Simulation summary

HSE06-D3(BJ)//r2SCAN+rVV10 with a ωB97M-V cluster correction predicts that the etch step (*O)2SiCl2 + Cl2(g) → (*O)SiCl3 + *OCl (Cl2 breaking the Si-O back bond; once the site has reacted with 1 HCl) on α-cristobalite SiO2(101) slab terminated with Cl at an areal density of 4.9 nm⁻² (supercell cross-section 1.63 nm²) (remark: not checked against measurements) has an E_ads of the reactant (negative if bound) of -0.29 eV and an energy change on forming the product from the separated reactants of 1.30 eV.